| crystal | theory | remark | static dielectric constant |
|---|---|---|---|
| In20Ge17Te63 glass (at.%) | r2SCAN | a learned potential made the glass | 26.4 |